DFT results

An As-for-Hf substitution (AsHf) in monoclinic HfO2 (P21/c, No. 14) (charge +1) was studied in r2SCAN, where its average Bader charge of 2 O atoms 1.8 Å from the defect center equals -1.25 e, its average Bader charge of 3 O atoms 1.9 Å from the defect center equals -1.25 e, its atoms-in-molecules (AIM) charge of one oxygen atom 2.0 Å from the defect's center equals -1.29 e, its atoms-in-molecules (AIM) charge of one oxygen atom 2.9 Å from the defect's center equals -1.28 e, its atoms-in-molecules (AIM) charge of one hafnium atom 3.1 Å from the defect's center equals 2.65 e and its atoms-in-molecules (AIM) charge of one hafnium atom 3.3 Å from the defect's center equals 2.66 e.

the reaction GaH(OH)⁺(g) → Ga(OH)⁺(g) + H(g) was studied in ωB97M-V//ωB97X-D3(BJ) (remark: not checked against measurements), where its D(0 K) equals 3.38 eV.

the gas-phase ion-pair formation e⁻ + CF3CH=CF2 → CF2=CH⁻ + CF3⁺ + e⁻ (parent molecule: 1,1,3,3,3-pentafluoropropene) was studied in PBE0-D3(BJ)//ωB97X-D3(BJ) (remark: not checked against measurements), where its Eth (thermochemical, 0 K) equals 11.95 eV.

Within r2SCAN+rVV10//rev-vdW-DF2, *CH3CH → *CH2CH + *H on the Al/Rh-terminated RhAl(110) facet (remark: not checked against measurements) is found to have an energy change of the surface reaction, each species adsorbed on its own of -0.44 eV.